DFT results

- monoclinic Sc₂NbVO₇ [#8]: DFT (PBEsol) mean electron mass 1.01 m_e
- orthorhombic Al₄PAs₃ [#25]: DFT (PBEsol) mean electron mass 0.30 m_e
- Na3As-type Li₃P: DFT-LDA mean electron mass 0.28 m_e
- BaCdH2O2F2 [Pm]: mTASK mean electron mass 0.59 m_e
- NaTlZnS2 [C2/m]: DFT (r2SCAN) mean electron mass 0.53 m_e
- tetragonal TiSiO₄ [#82]: DFT (PBEsol) (remark: doubtful) mean electron mass 3.62 m_e
- orthorhombic Rb₃AgF₄ [#71]: DFT (r2SCAN) mean electron mass 0.69 m_e
- cubic Fr₂KYI₆ [#225]: DFT (r2SCAN) (remark: doubtful) mean electron mass 1.18 m_e
- chalcopyrite BeGeN₂: TPSS mean electron mass 0.29 m_e
- trigonal GaAlAsSb [#156]: HISS mean electron mass 0.12 m_e
- RbAuSe2 [P4/mbm]: mTASK mean electron mass 0.76 m_e
- Be3CdS2Se2 [R3m]: DFT (PBEsol) mean electron mass 0.38 m_e
- cubic NaSrZnBi [#216]: HSEsol mean electron mass 0.20 m_e
- trigonal Cs₂LiScCl₆ [#164]: r²SCAN-L mean electron mass 3.39 m_e
- tetragonal MgCu₂SnTe₄ [#121]: AK13 (remark: doubtful) mean electron mass 0.42 m_e
- monoclinic AgBO₂ [#9]: DFT (r2SCAN) mean electron mass 0.84 m_e